r2SCAN meta-GGA gives an O atom (bonded to 1 In and 2 Ga; 3.81 Å from the defect) at an O vacancy holding one H (charge +1; as H on metal; the missing O was bonded to 1 In and 2 Ga; nearest metals Ga at 1.6 Å, In at 2.5 Å, Ga at 2.8 Å, Ga at 2.8 Å and In at 3.2 Å) in amorphous mixed oxide of indium, gallium and zinc in the atomic proportions 2:3:1 (remark: such values missed their lab check; a learned potential made the glass; includes a lasting rearrangement of the glass) a quadrupole coupling C_Q of ¹⁷O of 5.71 MHz and a field-gradient asymmetry η of 0.53. r2SCAN with a full core hole predicts that an O atom (neighbours Ga at 1.91 Å (which has 5 O), In at 2.06 Å (5 O), In at 2.15 Å (5 O); 3.54 Å from the defect) at an O vacancy (charge 0; the missing O was bonded to 1 In, 2 Ga and 1 Zn; nearest metals Ga at 1.5 Å, Zn at 1.8 Å, In at 2.3 Å, Ga at 2.8 Å and Zn at 3.1 Å) in amorphous mixed oxide of indium, gallium and zinc in the atomic proportions 1:4:1 (broadened by 1 eV, energy scale aligned to the experimental peak of ZnO) (remark: such values missed their lab check; a learned potential made the glass) has an onset of the O K-edge absorption (where the cross-section reaches 0.25 Mb) of 531.36 eV, a centroid of the O K-edge absorption (over 528 to 548 eV) of 538.96 eV, a peak energy of the O K-edge absorption (1st of 2 peaks) of 532.7 eV and a peak energy of the O K-edge absorption (2nd of 2 peaks) of 540.2 eV.